DFT results

r²SCAN predicts that a neutral tin antisite on the calcium site in tetragonal Ca2SnGe2 (No. 127) (30-atom cell) has a mean radial displacement of the defect's first coordination shell (positive outward) of 0.011 Å and a maximum atomic displacement in the host lattice of 0.042 Å.
GGA-PBEsol predicts that a neutral oxygen vacancy (site 4 of 9) in triclinic NaH2As3O9 (No. 2) (30-atom cell) has a mean radial displacement of the defect's first coordination shell (positive outward) of -0.248 Å and a maximum atomic displacement in the host lattice of 0.456 Å.
r²SCAN gives a neutral sodium vacancy in cubic NaBiF6 (sodium hexafluorobismuthate) (No. 225) (32-atom cell) a mean radial displacement of the defect's first coordination shell (positive outward) of 0.007 Å and a maximum atomic displacement in the host lattice of 0.009 Å.
r²SCAN gives a neutral barium vacancy in tetragonal BaRuNiAs2 (No. 119) (25-atom cell) a mean radial displacement of the defect's first coordination shell (positive outward) of 0.010 Å and a maximum atomic displacement in the host lattice of 0.207 Å.
GGA-PBE gives a neutral magnesium antisite on the platinum site in rhombohedral Li2Mg4PtNi (No. 166) (32-atom cell) a mean radial displacement of the defect's first coordination shell (positive outward) of 0.144 Å and a maximum atomic displacement in the host lattice of 0.145 Å.
GGA-PBE gives a neutral selenium vacancy (site 2 of 4) in monoclinic AgFeGa4Se8 (No. 5) (28-atom cell) a mean radial displacement of the defect's first coordination shell (positive outward) of 0.692 Å and a maximum atomic displacement in the host lattice of 0.710 Å.
GGA-PBE gives a neutral P vacancy in chalcopyrite MgSiP2 (I-42d) (32-atom cell) a mean radial displacement of the defect's first coordination shell (positive outward) of -0.163 Å and a maximum atomic displacement in the host lattice of 0.270 Å.
GGA-PBEsol gives a neutral oxygen vacancy (3-fold site) in orthorhombic Ti3N2O3 (No. 63) (48-atom cell) a mean radial displacement of the defect's first coordination shell (positive outward) of 0.251 Å and a maximum atomic displacement in the host lattice of 0.315 Å.
r²SCAN gives a neutral tantalum vacancy in orthorhombic HfTaNbC3 (No. 44) (30-atom cell) a mean radial displacement of the defect's first coordination shell (positive outward) of 0.104 Å and a maximum atomic displacement in the host lattice of 0.141 Å.
GGA-PBE gives a neutral manganese vacancy (4-fold site) in rhombohedral Mn2CoCuSb2 (No. 160) (24-atom cell) a mean radial displacement of the defect's first coordination shell (positive outward) of 0.000 Å and a maximum atomic displacement in the host lattice of 0.108 Å.
GGA-PBEsol predicts that a neutral Fe vacancy (site 2 of 2) in Fe2Pt3Ni3 (Pmm2) (32-atom cell) has a mean radial displacement of the defect's first coordination shell (positive outward) of -0.008 Å and a maximum atomic displacement in the host lattice of 0.084 Å.
GGA-PBEsol predicts that a neutral carbon vacancy (site 2 of 6) in trigonal TaSiC2 (No. 156) (36-atom cell) has a mean radial displacement of the defect's first coordination shell (positive outward) of -0.196 Å and a maximum atomic displacement in the host lattice of 0.248 Å.
GGA-PBEsol predicts that a neutral Ge vacancy (site 1 of 3) in Sn2Si3Ge5 (I-4m2) (30-atom cell) has a mean radial displacement of the defect's first coordination shell (positive outward) of -0.371 Å and a maximum atomic displacement in the host lattice of 0.419 Å.
PBE+D3(BJ) gives a neutral tungsten antisite on the niobium site in hexagonal NbWS4 (No. 187) (24-atom cell) a mean radial displacement of the defect's first coordination shell (positive outward) of -0.035 Å and a maximum atomic displacement in the host lattice of 0.051 Å.
GGA-PBE predicts that a neutral mercury antisite on the tellurium site (site 1 of 6) in trigonal CdHgZn4Te6 (No. 156) (36-atom cell) has a mean radial displacement of the defect's first coordination shell (positive outward) of 0.089 Å and a maximum atomic displacement in the host lattice of 0.279 Å.
GGA-PBEsol gives a neutral niobium antisite on the silicon site (site 1 of 2) in trigonal TaNbSi2C4 (No. 156) (32-atom cell) a mean radial displacement of the defect's first coordination shell (positive outward) of 0.126 Å and a maximum atomic displacement in the host lattice of 0.151 Å.
GGA-PBEsol predicts that a neutral Ti vacancy in Ti2CO (R-3m) (28-atom cell) has a mean radial displacement of the defect's first coordination shell (positive outward) of 0.082 Å and a maximum atomic displacement in the host lattice of 0.124 Å.
GGA-PBEsol gives a neutral Nb-on-Ti antisite in Ti2TaNbSi8 (Cm) (24-atom cell) a mean radial displacement of the defect's first coordination shell (positive outward) of 0.028 Å and a maximum atomic displacement in the host lattice of 0.041 Å.
PBE+D3(BJ) gives a neutral S vacancy in In4Se3S (P3m1) (32-atom cell) a mean radial displacement of the defect's first coordination shell (positive outward) of -0.250 Å and a maximum atomic displacement in the host lattice of 0.250 Å.
rev-vdW-DF2 gives a neutral lead vacancy in 2H-lead(II) iodide (No. 164) (under -3% of biaxial strain in the (0001) plane, 27-atom cell) a mean radial displacement of the defect's first coordination shell (positive outward) of -0.067 Å and a maximum atomic displacement in the host lattice of 0.127 Å.
PBE+D3(BJ) gives a neutral selenium vacancy (site 2 of 3) in monoclinic MoSSe (No. 8) (27-atom cell) a mean radial displacement of the defect's first coordination shell (positive outward) of -0.024 Å and a maximum atomic displacement in the host lattice of 0.089 Å.
GGA-PBE predicts that a neutral nitrogen vacancy (site 3 of 4) in monoclinic In3AlN4 (No. 6) (32-atom cell) (remark: doubtful: the result may have an error that comes from the set-up or the analysis) has a mean radial displacement of the defect's first coordination shell (positive outward) of 0.340 Å.
GGA-PBEsol gives a neutral nitrogen vacancy (next to 1 Al and 3 Ga) in trigonal GaAlN2 (No. 156) (36-atom cell) a mean radial displacement of the defect's first coordination shell (positive outward) of -0.064 Å and a maximum atomic displacement in the host lattice of 0.102 Å.
PBE+D3(BJ) gives a neutral Cd vacancy in CdHgI4 (P-4m2) (24-atom cell) a mean radial displacement of the defect's first coordination shell (positive outward) of -0.355 Å and a maximum atomic displacement in the host lattice of 0.997 Å.
r²SCAN predicts that a neutral aluminum vacancy (next to 8 Al and 4 Ta) in tetragonal Ta3Al5 (No. 123) (32-atom cell) has a mean radial displacement of the defect's first coordination shell (positive outward) of -0.023 Å and a maximum atomic displacement in the host lattice of 0.058 Å.
GGA-PBE gives a neutral gallium antisite on the indium site (site 1 of 3) in trigonal In3Ga3PAs5 (No. 156) (36-atom cell) a mean radial displacement of the defect's first coordination shell (positive outward) of -0.137 Å and a maximum atomic displacement in the host lattice of 0.145 Å.
GGA-PBEsol predicts that a neutral zinc vacancy in spinel zinc indate (28-atom cell) has a mean radial displacement of the defect's first coordination shell (positive outward) of 0.158 Å and a maximum atomic displacement in the host lattice of 0.158 Å.
GGA-PBE gives a neutral selenium vacancy (site 2 of 3) in monoclinic Pd2TeSe3 (No. 4) (24-atom cell) a mean radial displacement of the defect's first coordination shell (positive outward) of -0.096 Å and a maximum atomic displacement in the host lattice of 0.670 Å.
GGA-PBEsol gives a neutral cobalt vacancy in orthorhombic Mn2Co2N (No. 65) (25-atom cell) a mean radial displacement of the defect's first coordination shell (positive outward) of -0.027 Å and a maximum atomic displacement in the host lattice of 0.085 Å.
GGA-PBE gives a neutral silver antisite on the lanthanum site in rhombohedral LaAgO2 (No. 166) (28-atom cell) a mean radial displacement of the defect's first coordination shell (positive outward) of -0.026 Å and a maximum atomic displacement in the host lattice of 0.572 Å.
GGA-PBEsol predicts that a neutral lithium antisite on the niobium site in tetragonal spinel lithium zinc niobate (28-atom cell) has a mean radial displacement of the defect's first coordination shell (positive outward) of 0.018 Å and a maximum atomic displacement in the host lattice of 0.342 Å.
GGA-PBE gives a neutral selenium antisite on the sulfur site (site 3 of 4) in monoclinic Cd3Hg2S4Se (No. 8) (30-atom cell) a mean radial displacement of the defect's first coordination shell (positive outward) of 0.086 Å and a maximum atomic displacement in the host lattice of 0.121 Å.